DFT results

Crystal  Space group  System  Method  Theoretical band gap Eg [eV]
AlInNSb  R3m  under uniaxial strain of -2.25% in the [1-100] direction  DFT (PBEsol)  0.00
Mo3WN4  P2/m  under uniaxial strain of +3% in the [010] direction  DFT (r2SCAN)  0.00
HfSSe  P-3m1  pressure: 2 GPa  B3PW91  1.19
Ni2CoGeSi2  Pm  -  AM05  0.00